compound & system & functional & remark & isotropic ¹⁷⁷Hf hyperfine coupling a [MHz] & axial ¹⁷⁷Hf hyperfine coupling b (A∥ = a + 2b) [MHz] \\
\hline
monoclinic HfO$_2$ & In$_{\mathrm{Hf}}$–Y$_{\mathrm{Hf}}$ complex, charge -1, spin 1/2, about C1 symmetry, nucleus: Hf with 7 O at 2.06 to 2.16 Å, 2.1 Å from the atom with the most spin & r²SCAN on HSE06 geometries & this charge is never the stable one; the isotropic part lacks core polarization & -21.5 & -0.66 \\